Computed values

orthorhombic ZnSiN2 [Pna21], +1.8% shear strain between [001] and [100] by MS1 → shear stress 1.713 GPa
Bi1 Br6 Cs1 In2 [R3] by DFT-PBEsol → formation energy -1.02 eV/atom